| Formula | Symmetry | Case | Theory | ε_∞ (AMSET input) |
|---|---|---|---|---|
| AsCd2P3Si2 | C2, #5 | - | perturbation theory (r²SCAN) | 10.0 |
| Ag3AuCu8O6 | C2/m, #12 | - | perturbation theory (r²SCAN+U) | 6.9 |
| Ag2SiTe3 | Cc, #9 | temperature: 600, bands: hse06, carriers: holes, doping: 19 | perturbation theory (r²SCAN) | 10.9 |
| LiZrPtIn | F-43m | temperature: 600, bands: hse06, carriers: holes, doping: 19 | perturbation theory (r²SCAN) | 16.9 |
| BaC2Ni | P41, #76 | temperature: 600, bands: hse06, carriers: electrons, doping: 19 | perturbation theory (r²SCAN) | 10.7 |
| NaSb5Te8 | P2/m, #10 | temperature: 600, bands: hse06, carriers: holes, doping: 19 | perturbation theory (r²SCAN) | 30.6 |
| BaLa2Te5Zn | I4/mcm, #140 | temperature: 900, bands: hse06, carriers: electrons, doping: 19 | perturbation theory (r²SCAN) | 9.0 |
| PbS2Sn | P21/m, #11 | temperature: 600, bands: hse06, carriers: electrons, doping: 19 | perturbation theory (r²SCAN) | 11.8 |
| GePbSn2Te4 | Cm, #8 | temperature: 600, bands: hse06, carriers: electrons, doping: 19 | perturbation theory (r²SCAN) | 34.4 |
| Ag2HgSiTe4 | I-4, #82 | temperature: 300, bands: hse06, carriers: electrons, doping: 19 | perturbation theory (r²SCAN) | 10.8 |
| As2Te2Se | R-3m | temperature: 600, bands: hse06, carriers: electrons, doping: 19 | perturbation theory (r²SCAN) | 33.9 |
| As6Pt4Sr | R-3, #148 | temperature: 600, bands: hse06, carriers: electrons, doping: 19 | perturbation theory (r²SCAN) | 18.9 |
| SnSe2 | I-42d | temperature: 900, bands: hse06, carriers: holes, doping: 19 | perturbation theory (r²SCAN) | 6.3 |
| Ag2In2SeTe3 | C2, #5 | - | perturbation theory (r²SCAN) | 9.5 |
| Ag2MgSiTe4 | I-42m, #121 | temperature: 600, bands: hse06, carriers: electrons, doping: 19 | perturbation theory (r²SCAN) | 8.0 |
| hexagonal antiperovskite Ba3NSb | - | temperature: 600, bands: hse06, carriers: holes, doping: 19 | perturbation theory (r²SCAN) | 9.0 |
| AsCdP | I212121, #24 | temperature: 600, bands: hse06, carriers: electrons, doping: 19 | perturbation theory (r²SCAN) | 11.1 |
| AuInSb8Zn2 | P21, #4 | temperature: 600, bands: hse06, carriers: holes, doping: 19 | perturbation theory (r²SCAN) | 16.2 |
| MgSb2Se2Te2 | R-3m, #166 | temperature: 600, bands: hse06, carriers: electrons, doping: 19 | perturbation theory (r²SCAN) | 15.7 |
| Sb2Se2Te | P-3m1, #164 | temperature: 600, bands: hse06, carriers: holes, doping: 19 | perturbation theory (r²SCAN) | 22.5 |
| As5Rh7Se11 | R3, #146 | temperature: 600, bands: hse06, carriers: electrons, doping: 19 | perturbation theory (r²SCAN) | 18.7 |
| Al2GeHgSb4 | I-42m, #121 | temperature: 600, bands: hse06, carriers: electrons, doping: 19 | perturbation theory (r²SCAN) | 16.4 |
| Ge13S3Te10 | R3, #146 | temperature: 300, bands: hse06, carriers: holes, doping: 19 | perturbation theory (r²SCAN) | 29.4 |
| ordered Sn0.5Ge0.5Te | P21/m, #11 | - | perturbation theory (r²SCAN) | 19.2 |